amorphous SiO2 with 4.1 OH per nm², reaction [C6H5O3P]H* + MoO2Cl2 → [C6H5O3P]MoO2Cl* + HCl at a full inhibitor layer of phenylphosphonic acid (bound by PhPO3H2 + OH* → PC6H6O3* + H2O; 3.4 per nm²), less one molecule per cell,, 1.45 nm² cell / HSE06-D3(BJ)//r2SCAN+rVV10 (remark: not checked against measurements; a chelated product may be lower; one patch of a glass that a learned potential made; the slab has a lower form) / energy change of reaction from isolated reactants to adsorbed products -0.64 eV / energy of the separated products relative to the separated reactants -0.31 eV
amorphous HfO2 with 6.7 OH per nm², reaction O-H* + Hf(NMe2)4 → O-Hf(NMe2)3* + HNMe2 (Hf(NMe2)4 = tetrakis(dimethylamido)hafnium) at a full inhibitor layer of benzoic acid (bound by PhCOOH + OH* → C7H5O2* + H2O; 5.0 per nm²), less one molecule per cell,, 1.19 nm² cell / optB88-vdW//r2SCAN+rVV10 (remark: not checked against measurements; a surface atom is drawn up, over an unknown barrier; one patch of a glass that a learned potential made; the inhibitors move aside, over an unknown barrier) / energy change of reaction from isolated reactants to adsorbed products 0.90 eV
amorphous MoO₃ slab with 4.1 OH per nm², standing in for the native oxide on Mo, on which O-H* + MoOF₄ → O-MoOF₃* + HF has taken place, reaction MoOF3* + H2 → MoHF3(OH)*, 1.46 nm² cell / r2SCAN+rVV10 (remark: not checked against measurements; one patch of a glass that a learned potential made; the precursor's own reaction is doubtful) / energy change of reaction from isolated reactants to adsorbed products 0.94 eV
Ru(0001)-(2×2)-O (0.25 ML, hcp sites), reaction [C4H9S]* + MoO2Cl2 → Cl* + [C4H9S]MoO2Cl at a full inhibitor layer of butanethiol (bound by BuSH → C4H9S* + ½ H2; 5.7 per nm²), 1.76 nm² cell / optB88-vdW//r2SCAN+rVV10 (remark: not checked against measurements) / energy change of reaction from isolated reactants to adsorbed products 1.03 eV / energy of the separated products relative to the separated reactants 0.47 eV
bare Cu(111), reaction TiI4 → TiI3* + I* at a full inhibitor layer of butanethiol (bound by BuSH → C4H9S* + ½ H2; 6.1 per nm²), less one molecule per cell,, 1.48 nm² cell / optB88-vdW//r2SCAN+rVV10 (remark: not checked against measurements; includes a rearrangement of the surface; other bonds change too; the inhibitors move aside, over an unknown barrier) / energy change of reaction from isolated reactants to adsorbed products -0.28 eV
TiN(111), with a full layer of O in the places of the next N, and H on one O in three, carrying the product of O-H* + Ru(EtCp)2 → O-Ru(EtCp)* + EtCpH, reaction Ru(EtCp)* + H2 → RuH* + EtCpH, 0.93 nm² cell / r2SCAN+rVV10 (remark: not checked against measurements; a structure isn't fully relaxed; the precursor's own reaction is doubtful) / energy change of reaction from isolated reactants to adsorbed products 0.52 eV / energy of the separated products relative to the separated reactants 2.70 eV / energy of desorption of the volatile product 2.17 eV
a-Al₂O₃ (7.2 OH/nm²), reaction C5H7O2* + H2O → Hacac + OH* at a full inhibitor layer of acetylacetone (enol) (bound by Hacac + OH* → C5H7O2* + H2O; 3.6 per nm²), 1.11 nm² cell / HSE06-D3(BJ)//r2SCAN+rVV10 (remark: r2SCAN+rVV10 missed its lab check on layers' densities and losses; one patch of a glass that a learned potential made; the slab has a lower form) / energy of the separated products relative to the separated reactants 0.15 eV